DFT results

* ordered K$_{0.5}$Cs$_{0.5}$MgAs [P4mm]: rMGGAC computed smallest direct gap 2.287 eV
* HfWAu$_8$ [Cmmm]: PET-MAD-S 1.6 (machine-learned potential) (remark: without LO-TO splitting) highest-frequency Γ mode without LO–TO splitting 166 cm⁻¹
* Cd$_4$Hg$_2$STe$_5$ [P3m1], under biaxial strain of +2% in the (0001) plane: HSE06 computed band gap E$_g$ 0.49 eV
* BaHfSe3 [P-1]: r2SCAN formation energy per atom -1.89 eV/atom
* Ta2W2Re [I4mm]: optB88-vdW computed band gap E$_g$ 0.00 eV
* Ba2GeTe2F2 [P-4m2]: PBEsol formation energy per atom -2.15 eV/atom
* Li$_2$CsCl$_3$ [Immm]: BEEF-vdW formation energy per atom -2.03 eV/atom
* ordered Zn$_{0.5}$Cd$_{0.5}$S$_{0.5}$Se$_{0.5}$ [Cm]: r²SCAN+D3(BJ)-ATM atomic volume 23.7 A^3/atom